| formula | case | functional | remark | vibrational frequency of F in the fixed host (lowest of three modes) [cm⁻¹] | vibrational frequency of F in the fixed host (middle of three modes) [cm⁻¹] | vibrational frequency of F in the fixed host (highest of three modes) [cm⁻¹] |
|---|---|---|---|---|---|---|
| excess fluorine atom in a-Al60Ti40 | in one cell, at the highest saddle of the easiest endless path, with nearby atoms Al 2.01, Al 2.04, Ti 2.06, Ti 2.26, Ti 2.30 Å away | r2SCAN | a learned potential made the glass; no mode is imaginary here, as the unstable one also moves the host | 181 | 192 | 326 |
| adsorbed F atom on ZrSi2(021) with Si termination | axes c < a < b, the most weakly bound atom of an adsorbed layer of 9.8 F atoms/nm² (6 per cell), with the others left on the surface, most stable site | rev-vdW-DF2 | - | 150 | 190 | 479 |